r²SCAN ΔSCF on r²SCAN+rVV10 geometries gives a Ni atom (in C3NiO3; bonded to 3 C, and to 3 Rh of the surface) of the adsorbed product of the step Ni(CO)4 → Ni(CO)3* + CO* on adsorbate-free Rh (111) facet (coverage 1.01 per nm²) (remark: its lab check passed, but had no case like this; its calibration, in a metal, may not carry over; the product may have lower forms; less sure for a transition metal in a compound) a Ni 2p3/2 BE (vs. E_F, one-point calibration to experiment) of 853.04 eV.